Computed values

formula & space group & case & functional & remark & result & observed \\
\hline
PtCu6 & R-3m & neutral Cu vacancy (site 1 of 3), 28-atom cell, Cu-rich & r2SCAN+SOC & doubtful: it includes the strain energy of another functional's geometry & energy of formation 1.02 eV & - \\
magnesium germanium nitride(110) surface & I-42d & 5.0 Å film & rMS-RPBEl & doubtful: it includes the strain energy of another functional's geometry & specific surface energy 1.68 J m-2 & - \\
CoSi & Pnma & (100) surface, 10.6 Å film & DFT (PBEsol) & - & specific surface energy 3.17 J m-2 & - \\
YNb2Ru3(110) surface & P4/mmm & 8.9 Å film & HSE12 & - & DOS near E_F (about ±0.2 eV) 0.493 states/eV per atom & - \\
TaMo2RuGe8 & Pm & neutral point defect V_Ge (site 4 of 8), 24-atom cell & DFT (PBEsol) & - & DOS near E_F (about ±0.4 eV) 0.436 states/eV per atom & - \\
IrPTe & Pbca & - & r2SCAN0 & - & calculated largest gap near E_F 2.345 eV; calculated highest occupied to lowest unoccupied eigenvalue gap 2.345 eV & - \\
Y7Pd2Se2 & Imm2 & neutral point defect V_Pd, 33-atom cell & HSE12s & - & DOS near E_F (about ±0.4 eV) 0.761 states/eV per atom & - \\
ScTi4Rh5 & P4/mmm & - & r2SCAN-L & - & DOS near E_F (about ±0.4 eV) 1.086 states/eV per atom & - \\
PtTa2S4Se2 & C2/m & 2D form, 1 layer & r2SCAN+D3(BJ) & - & ⟨d_NN⟩ 2.425 Å; thickness between the outermost atoms 3.515 Å; lattice parameter a 3.315 Å; unit-cell edge length b 18.43 Å & - \\
tantalum disulfide & R-3m & - & r2SCAN-L & - & DOS near E_F (about ±0.4 eV) 0.479 states/eV per atom & - \\
lanthanum cobaltite(100) surface & Pnma & 5.3 Å film & r2SCAN meta-GGA & - & specific surface energy 1.40 J m-2 & - \\
hexagonal zirconium monoxide(10-10) surface & P-62m & 12.1 Å film & MACE-MPA-0 (machine-learned potential) & - & specific surface energy 0.77 J m-2 & - \\
AgCuSb(100) surface & I4/mmm & 8.3 Å film & DFT-LDA & - & calculated band-gap energy 0.00 eV & - \\
TiVN & P3m1 & neutral point defect Va_Ti, 27-atom cell & DFT (PBEsol) & - & DOS near E_F (about ±0.4 eV) 0.674 states/eV per atom & - \\
magnesium metasilicate post-perovskite & - & point defect Ge_Mg, 1 in 6 & DD-RSH-CAM & - & calculated largest gap near E_F 6.254 eV; calculated highest occupied to lowest unoccupied eigenvalue gap 6.254 eV & undoped MgSiO3 (enstatite, Pbca): band gap = 8.8 eV (300 K, normal-incidence specular reflectance) \\
Ti6Sn2O(0001) surface & P-3m1 & 9.4 Å film & DFT (PBEsol) & - & calculated band-gap energy 0.00 eV & - \\
Zr2Ta2AlC3 & P3m1 & neutral point defect Al_Ta (site 4 of 4), 48-atom cell, from the pure elements & OFR2 & doubtful: it includes the strain energy of another functional's geometry & energy of formation 2.47 eV & - \\
NbMo & Pm-3m & point defect Hf_Nb, 12.5% Hf & r2SCAN meta-GGA & - & DOS near E_F (about ±0.4 eV) 0.796 states/eV per atom & - \\
Zr2Mo2C3 & P-1 & Cl substituting for C (next to 3 Mo and 3 Zr), 1 in 15 & r2SCAN meta-GGA & - & energy of substitution 2.52 eV & - \\
SrLa2HfO6 & R3 & point defect S_O (next to 1 Hf, 2 La and 1 Sr), 1 in 18 & r2SCAN+D3(BJ)-ATM & doubtful: it includes the strain energy of another functional's geometry & energy of substitution 2.97 eV & - \\
RuIr(001) surface & Pmma & 4.7 Å film & r2SCAN meta-GGA & - & work function φ 5.36 eV & - \\
TaMn(110) surface & Pm-3m & 8.6 Å film & r2SCAN meta-GGA & - & magnetic moment per atom 0.49 μ_B/atom & - \\
Ga4P3Sb & R3m & neutral point defect V_P (site 2 of 3), 32-atom cell, from the pure elements & MS0 & doubtful: it includes the strain energy of another functional's geometry & energy of formation 3.32 eV & - \\
NbPd2 & Immm & point defect Bi_Nb, 1 in 9 & DFT (PBEsol) & - & energy of substitution 1.56 eV & - \\